partially Br-exchanged GaN(10-10) (1.0 NH2 per nm² replaced by Br), originally with one NH2 on each top Ga and one H on each top N (surface unit cell of 0.99 nm²) was studied in r2SCAN+rVV10, where its q_Ga from Bader analysis before modification, averaged over surface Ga that will bond to 1 added Br equals 1.69 e, its mean net atomic charge (Bader) after modification, surface Ga with 1 added Br neighbors equals 1.62 e, its mean interatomic distance, prior to modification, along the Ga–N back bonds that stay intact, for surface Ga binding 1 added Br equals 1.955 Å and its mean Ga–N back-bond length after modification, intact back bonds of surface Ga bonded to 1 added Br equals 1.929 Å.
A freestanding 0.22 nm (100) film of cubic TaN (Fm-3m) (1 atom thick, at 300 K, current in the [011] direction) was studied in DFT (r2SCAN) (remark: not checked against measurements; magnetic here, unlike the bulk, perhaps spuriously), where its width-normalized ballistic conductance at ΔEF = -0.2 eV equals 3.85 G₀/nm, its width-normalized ballistic conductance at ΔEF = -0.1 eV equals 4.25 G₀/nm, its width-normalized ballistic conductance at ΔEF = +0.1 eV equals 4.89 G₀/nm and its width-normalized ballistic conductance at ΔEF = +0.2 eV equals 5.18 G₀/nm.
A vacancy of N next to interstitial H in BN (F-43m) (charge +2, atom: B with 3 N at 1.48 Å, 1.8 Å from the defect) was studied in HSE06 ΔSCF on r2SCAN geometries (remark: such values missed their lab check, which had only other elements; the H fills the vacancy), where its B 1s core-level shift relative to the perfect crystal equals 2.01 eV.
Within RPBE ΔSCF on r2SCAN+rVV10 geometries, an N atom (in C8H24N4Ta; bonded to 2 C and Ta) of the adsorbed product of the step Ta(NMe2)5 → Ta(NMe2)4* + NMe2* on bare (110)-oriented tungsten surface (at a coverage of 0.88/nm²) (remark: not checked against measurements; the product may have lower forms; the hole is probably overscreened in this small cell; a charge-transfer final state, so the main line may lie higher) is found to have a core-level N 1s binding-energy shift (relative to N bonded to 2 C and Ta in gaseous Ta(NMe2)5, a mean over 5 such atoms, after adding the adsorbate-free surface's work function) of 0.42 eV.
Within ωB97M-V/SMD//B3LYP-D4, TS2 for the aqueous H2O2 oxidation of the Si-Ge bond in the SiF3-Ge(GeH3)3 cluster model of SiGe (3 further explicit waters, etchant at 1 mol/L, multistep oxidation; at this point: Ge-O forms, Si-Ge breaks, O-O breaks and H transfer) is found to have a Wiberg index of the scissile Si–Ge bond to the leaving group of 0.64, an intrinsic atomic orbital (IAO) charge on the Si center of 1.78 e and a partial charge on the leaving germanium from intrinsic atomic orbital analysis of -0.16 e.
Within hybrid DFT (HSE06), Hf_Ga in GaP (ground-state configuration in each charge state) (remark: not checked against measurements) is found to have a V_rel (q = +1, EF = VBM) of 13.0 Å^3, a relaxation volume at charge +1, Fermi level at the bottom of the conduction band of 9.7 Å^3, a gradient of formation energy against tensile biaxial strain, (001) plane, charge +1, p-type limit (EF at VBM) of -81 meV/% and a strain sensitivity of the charged-state formation energy at the VBM, q = +1, uniaxial tensile stress along [110], signed per unit tensile strain of -40 meV/%.
Within r2SCAN+rVV10, a shorted capacitor of wurtzite Al0.67Sc0.33N (0001) between Mo(110) electrodes (8 cation planes thick, ordered alloy with zigzag chains of the rarer cation, bcc Mo strained to fit the film, abrupt single-domain model, with Pt in place of the metal of the electrode's first plane at its top interface, polarized toward the top interface, at the interface that the polarization points away from) (remark: not checked against measurements; an electrode reconstructed) is found to have a distance along the interface normal from the film's last cations to the 1st electrode layer of 2.55 Å, a Δz_buckling (first electrode layer) of 0.28 Å, a Q_Bader/A of the electrode's nearer half of 3.64 e/nm², a mean QTAIM charge of the outermost N atoms in the film of -2.01 e and a greatest out-of-plane protrusion of the film's N atoms past its interfacial cation layer of 0.87 Å.
The band of the Hf-O stretch of O bonded to Hf and Si (one mode per cell) at the reacting site after the step O-H* + SiMe3Cl → O-SiMe3* + HCl on hydroxylated monoclinic HfO2(-111), with 2.3 terminal OH and 2.3 bridging OH per nm² (1.3 nm² cell) was studied in rev-vdW-DF2 (remark: not checked against measurements; the product may have lower forms; less sure, as it couples to atoms that were held), where its infrared intensity I⊥ (per cell, field perpendicular to the surface plane) equals 7.1 km/mol.
An ordered monolayer of the sulfonic acid C8H18O3S (R-SO3H → RSO3* + H*, R = octyl, H* on a surface anion) on clean β-Ga2O3 (010) surface was studied in optB88-vdW on rev-vdW-DF2 geometries (remark: not checked against measurements; the uncoated surface has a lower, rebuilt form; a small difference, which magnifies errors), where its reaction energy ΔEr per molecule inserted into the monolayer (from 1.46 to 2.91 molecules/nm², negative if downhill) equals -3.1 eV and its reaction energy ΔEr per molecule inserted into the monolayer (from 2.91 to 4.37 molecules/nm², negative if downhill) equals -3.4 eV.
An ordered monolayer of the phosphonic acid C4H11O3P (R-PO(OH)2 → RPO3* + H2, R = butyl) on bare (111)-oriented gold surface (coverage 4.58 molecules nm⁻², 1 per surface cell) was studied in r2SCAN+rVV10 on rev-vdW-DF2 geometries (remark: not checked against measurements; without the herringbone reconstruction), where its grafting energy per molecule from the vapour onto the ungrafted surface (favourable when negative) equals 0.96 eV and its work function of the surface without the monolayer equals 5.25 eV.
Within LAK on r2SCAN geometries, an O atom (bonded to 2 In and 2 Zn; 2.08 Å from the defect) at an O vacancy holding two H (charge +2; as one H on metal and a hydroxyl; the missing O was bonded to 2 In and 2 Zn; nearest metals In at 2.1 Å, Zn at 2.1 Å, Zn at 2.4 Å, In at 2.8 Å and Zn at 3.0 Å) in a-InZnO (In:Zn = 1:2) (remark: such values missed their lab check; a learned potential made the glass) is found to have a ¹⁷O quadrupolar coupling constant C_Q of 3.02 MHz.
Mn_Te in α-TeO2 was studied in DFT (r2SCAN), where its shortest Mn–O bond length, q = +3 equals 1.56 Å, its off-center displacement of Mn (charge state +3) equals 0.56 Å, its shortest Mn–O bond length, q = +2 equals 1.57 Å, its off-center displacement of Mn (charge state +2) equals 0.44 Å, its shortest Mn–O bond length, q = 0 equals 1.71 Å and its off-center displacement of Mn (charge state 0) equals 0.33 Å.
Within r2SCAN on HSE06 geometries, Cr_C in diamond (C) (charge 0, spin 1, about Td symmetry, nucleus: C with 4 C at 1.50 to 1.56 Å, 2.57 Å from the atom with the most spin, mean of 12 alike) is found to have a spin-up minus spin-down electron count in the atom's Voronoi cell of 0.018 electrons.
Within r2SCAN+rVV10, the reaction SnH4(g) → SnH3* + H* (dissociative adsorption; SnH3 goes to the Sn atom and H to the Ge atom) at the two atoms of one dimer (bare Ge and bare Sn) on otherwise H-terminated Ge(001)-(2×1) (surface cell area 2.56 nm²) (remark: the saddle covers only part of the step) is found to have a ΔZPE‡ (transition state minus adsorbed state) of -0.02 eV and a zero-point energy correction to the transition-state energy relative to the separated reactants of 0.01 eV.
Within r2SCAN+rVV10 + harmonic transition-state theory on rescaled rev-vdW-DF2 geometries and vibrations, inward diffusion of O at the Cu(111) surface (the most weakly bound atom of an adsorbed layer of 5.9 O atoms/nm² (3 per cell), with the others left on the surface, from its most stable site up to 2.15 Å deep to that 2.15 to 4.3 Å deep) (remark: not checked against measurements; a host atom moved far off its site; the saddle leads to a state with another adatom moved) is found to have a base-10 logarithm of the rate constant in s⁻¹ at 200 °C of -1.8, a base-10 logarithm of the rate constant in s⁻¹ at 300 °C of 0.6 and a base-10 logarithm of the rate constant in s⁻¹ at 400 °C of 2.4.
An ordered monolayer of the aminosilane C10H12F5NSi (O-H* + R-SiMe2(NMe2) → O-SiMe2R* + HNMe2, R = pentafluorophenyl) on α-Al2O3(0001) (hydroxylated, 15.3 μ-OH/nm²) (coverage 2.04 molecules nm⁻², 2 per surface cell) was studied in rev-vdW-DF2 (remark: not checked against measurements), where its grafting energy per molecule from the vapour onto the ungrafted surface (favourable when negative) equals -0.50 eV and its area-normalised energy of reaction between the uncoated substrate and the vapour (negative when exothermic) equals -1.0 eV/nm².
the reaction Pt(CH2CHCH2)2* → Pt(CH2CHCH2)* + CH2CHCH2* on Si-terminated PtSi(011) (axes b < a < c) precovered with 17.7 Pt per nm² (1.58 nm² surface supercell) was studied in r2SCAN+rVV10//rev-vdW-DF2 (remark: the same calculation in rev-vdW-DF2 missed its lab check on clean surfaces' barriers; the surface itself rearranges; it binds differently on the clean surface), where its ΔETS relative to the clean surface (gas-phase reference for both) equals 0.51 eV.
Within RPBE, O/Ir(110) (single adatom) (remark: not checked against measurements) is found to have an E_ads (vs. isolated atom, negative = bound) of -5.065 eV.
La at the Σ5 symmetric tilt grain boundary with [001] tilt axis and (310) GB plane in bcc Mo (solute at the Mo site with the most free volume, 1 atom per 0.78 nm²) was studied in DFT (r2SCAN) (remark: this method missed its lab check), where its ΔE_seg (bulk Mo substitutional reference, negative = exothermic segregation) equals -1.72 eV.
A Zn atom (bonded to 4 O; to 5 O without the defect; 3.19 Å from the defect) at interstitial H (charge -1; as a hydroxyl; nearest metals Zn at 2.4 Å, Zn at 2.4 Å, Zn at 2.5 Å, Zn at 2.6 Å and Zn at 2.6 Å) in a-InZnO (In:Zn = 1:5) was studied in DFT (r2SCAN) (remark: such values missed their lab check; a learned potential made the glass; it may ionize in a larger cell; metals trap two of the electrons, and in HSE06 such forms are almost never as stable as charge +1; includes a lasting rearrangement of the glass), where its ⁶⁷Zn quadrupolar coupling constant C_Q equals -17.6 MHz and its EFG asymmetry parameter η equals 0.80.
the elementary step Si3H8* → SiH3SiH2SiH2* + H* on the Co/Si-terminated CoSi(100) surface precovered by 2.6 acac nm⁻² (1.56 nm² cell, acac: acetylacetonate) was studied in r2SCAN+rVV10//rev-vdW-DF2 (remark: not checked against measurements; an adsorbate has partly split; it may split as it lands; the slab's lower magnetic state isn't used), where its reaction energy for separately adsorbed reactants and products equals -0.06 eV.
Within r2SCAN+rVV10, an N atom (in NH2; bonded to 2 H, and to In of the surface) of the adsorbed product of the step NH3 → NH2* + H* (NH3 dissociates at a bond to H) on bare InAs(110) (coverage 0.64 per nm²) (remark: the product may have lower forms) is found to have a r(N-H) of 1.02 Å, a N–In(surf) bond length of 2.07 Å and a height relative to the topmost heavy atom of the surface before adsorption of 1.5 Å.
Within LAK on r2SCAN geometries, BAs (F-43m) with Si on 1.56% of the B sites (5.7×10²⁰ cm⁻³) (periodic array of neutral dopants, at the undoped r2SCAN lattice, no spin-orbit coupling) (remark: not checked against measurements) is found to have a v_doped/v_undoped (band velocity at the Fermi surface, supercell folding corrected) of 0.98, a Bloch spectral weight of the unfolded band at the Fermi level EF of 94 %, a fraction of the band's weight on silicon at the Fermi surface of 3.3 % and a host band weight on the substitution site before doping (at the Fermi surface) of 0.7 %.
Within finite-field PBEsol, those unreacted N-H bonds that were held in place (8 per cell) around the step O-H* + SiMe3(NMe2) → O-SiMe3* + HNMe2 on β-phase Si3N4 (0001) surface with areal densities of 6.0 OH/nm² and 6.0 NH/nm² (1.5 nm² supercell) (remark: not checked against measurements; the product may have lower forms; each bond is taken as a local mode) is found to have a summed IR stretch intensity (after the step, E ⊥ surface) of 105 km/mol.
Within r2SCAN with semicore states, an O atom (bonded to 3 In at 2.09 to 2.23 Å) in amorphous In-Ga-Zn oxide (In:Ga:Zn = 10:1:1) (defect-free, quenched sample 6) (remark: such values missed their lab check; a learned potential made the glass) is found to have a ¹⁷O quadrupolar coupling constant C_Q of 5.36 MHz.
An O atom (bonded to 2 Ga and 1 Zn; to 2 Ga and 2 Zn without the defect; 3.31 Å from the defect) at an O vacancy holding one H (charge +1; as H on metal; the missing O was bonded to 1 In, 1 Ga and 1 Zn; nearest metals Ga at 1.8 Å, Zn at 2.3 Å, In at 2.6 Å, Ga at 3.2 Å and Zn at 3.3 Å) in amorphous InGaZnO_x (In/Ga/Zn molar ratio 1/2/1) was studied in DFT (r2SCAN) (remark: such values missed their lab check; a learned potential made the glass), where its ¹⁷O quadrupolar coupling constant C_Q equals 4.68 MHz and its EFG asymmetry parameter η equals 0.57.
Within rev-vdW-DF2, SiF4* → SiF3* + F* on Ru/Si-terminated CsCl-type RuSi(110) with 14.4 Si/nm² preadsorbed (0.97 nm² surface supercell) is found to have a Si-F bond length in the transition state (breaking bond) of 1.79 Å, a rigid-slab imaginary frequency at the first-order saddle point, given as a positive number of 52 cm^-1, a transition-state net Bader charge of the adsorbate of -0.58 e and a change in forward activation energy on including zero-point energy of -0.04 eV.
H_i defect in amorphous In-Si oxide, cation ratio In:Si = 14:1 (152-atom cell, configuration 3, Fermi energy at the conduction band edge, ½H2 reference) was studied in HSE06 (relaxed in HSE06) (remark: a learned potential made the glass; the activation energy is too high, to judge by measurements on In-Ga-Zn oxides), where its formation plus migration energy for long-range diffusion, from the lowest-energy site, charge state +1 equals -0.30 eV.
Cu_W at the coincidence interface of tetragonal WSi2(110) with 3C-SiC(111) terminated by Si (Γ = 1/0.71 atoms/nm², 4:9 interface supercell, twisted by 0.2°, SiC lattice strained -1.7% and -2.5%) was studied in DFT (PBEsol) (remark: the same calculation in r2SCAN missed its lab check; an idealized interface, with no sites tried inside the SiC), where its Rice-Wang embrittlement energy per solute atom, signed negative for embrittlers and positive for cohesion enhancers, solute ending up on the WSi2 fracture surface equals -1.27 eV.
Within DD-PBE0 on r2SCAN geometries, Rh interstitial in a-Al3O3N (for q = 0, averaged over cells with only the lowest-energy site of each counted) (remark: not checked against measurements; a learned potential made the glass) is found to have a solution energy relative to a free rhodium atom of -1.71 eV.
2H-WSe2 (P63/mmc) with Mn on 4.17% of the W sites (6.7×10²⁰ cm⁻³) (bulk layered crystal, periodic array of neutral dopants, at the undoped r2SCAN+rVV10 lattice, site symmetry mm2, no spin-orbit coupling) was studied in LAK on r2SCAN+rVV10 geometries (remark: not checked against measurements; another form is close in energy, and other methods may prefer it), where its K→H conduction valley energy at fraction 0.25 relative to the conduction band edge (undoped host) equals 0.263 eV, its change upon doping in the energy offset from the CBM of the conduction valley at fractional position 0.25 on the path from K to H equals -0.017 eV and its depth of the valence valley at K below the valence band edge in the undoped host equals 0.222 eV.
Within G0W0@ωB97X-D3(BJ)//ωB97X-D3(BJ), gaseous ReO2Cl2 (name: dichlorodioxorhenium) (remark: not checked against measurements) is found to have an ionisation energy of occupied level 7, counted from the highest, degenerate levels grouped of 13.3 eV, an ionisation energy of occupied level 8, counted from the highest, degenerate levels grouped of 13.4 eV, an ionisation energy of occupied level 9, counted from the highest, degenerate levels grouped of 14.4 eV, an ionisation energy of occupied level 10, counted from the highest, degenerate levels grouped of 14.8 eV, an ionisation energy of occupied level 11, counted from the highest, degenerate levels grouped of 14.9 eV and an ionisation energy of occupied level 12, counted from the highest, degenerate levels grouped of 15.1 eV.